{"formula": "otherwise bare (10-10) surface of β-Si3N4 with 4.5 H adatoms per nm²", "case": "1.32 nm^2 surface supercell", "xc": "r2SCAN+rVV10", "remark": "a rebuilt layer, which a real surface needn't reach; from a provisional projection", "mean ICOHP of the intact N–Si back bonds before modification, for surface N bonded to 1 H of the added atoms [eV]": -10.63, "avg. ICOHP (N–Si back bonds, intact), after modification, surface N bound to 1 added H [eV]": -8.60}
{"formula": "initially bare CoSi2(111), ending in a Si-Co-Si trilayer, after adsorbing 16.4 N per nm²", "case": "1.10 nm² cell", "xc": "r2SCAN+rVV10", "remark": "a rebuilt layer, which a real surface needn't reach; from a provisional projection; r2SCAN+rVV10's magnetism here may be an artefact", "mean ICOHP of the intact Co–Si back bonds before modification, for surface Co bonded to 1 N of the added atoms [eV]": -1.84, "avg. ICOHP (Co–Si back bonds, intact), after modification, surface Co bound to 1 added N [eV]": -2.34}
{"formula": "initially bare Si(111), with adatoms and rest atoms (2×2), after adsorbing 2.6 Br per nm²", "case": "1.53 nm² cell", "xc": "r2SCAN+rVV10", "remark": "from a provisional projection", "initial-state average ICOHP of the back bonds to Si left unbroken, for surface Si that gains 1 added Br neighbors [eV]": -5.03, "average back-bond ICOHP to Si after surface modification (unbroken bonds, surface Si with 1 added Br) [eV]": -5.02}